First-principles data

compound & symmetry & case & method & remark & conduction band minimum below the vacuum level [eV] & experiment \\
\hline
GeBiSbTe4 & R3m & 2D slab, 1-layer & rev-vdW-DF2 & doubtful & 4.99 & - \\
CdZn3O4 & P3m1 & (11-20) surface, thickness t = 8.4 Å & PBE & - & 4.89 & - \\
sodium sulphide (Na2S) & Fm-3m & (110) surface, thickness t = 6.8 Å & LDA & - & 2.74 & - \\
Janus SnSSe & - & 2D slab, 3-layer slab & HSE06@PBE & doubtful & 5.57 & - \\
aluminum arsenide (AlAs) & - & (110) surface, thickness t = 10.0 Å & r²SCAN+D3(BJ) & - & 4.45 & AlAs (F-43m): electron affinity = 3.5 eV (300 K) \\
BiSb5Te9 & Cm & sheet, 2 layers & PBE+D3(BJ) & - & 4.29 & - \\
cubic sodium bismuthide & - & (110) surface, thickness t = 16.1 Å & r²SCAN+rVV10 & - & 3.29 & - \\
SnSiO4 & Cmmm & (010) surface, thickness t = 12.9 Å & PBEsol & - & 5.77 & - \\
In3Al2As2Sb3 & Imm2 & (100) surface, thickness t = 8.9 Å & r2SCAN & - & 3.92 & - \\
CdCl2 & R-3m & sheet, 2 layers & LDA & - & 4.23 & - \\
PtPdSe2S2 & Pc & 2D slab, 2-layer slab & LDA & - & 4.41 & - \\
Ga4TeSe3 & P2/m & 2D slab, 1-layer & HSE06@PBE & doubtful & 3.42 & - \\
Li3AuH4O4 & Cm & 2D slab, 2-layer slab & PBE+D3(BJ) & doubtful & 3.74 & - \\
hexagonal cadmium telluride & P6_3mc & (10-10) surface, thickness t = 15.9 Å & HSE03 & - & 3.81 & CdTe (F-43m): electron affinity = 4.28 eV (p-type) \\
HfZrS2Se2 & - & 2D slab & PBE & - & 5.25 & - \\
InGa2Al2P5 & Imm2 & (100) surface, thickness t = 5.9 Å & SCAN & - & 5.06 & - \\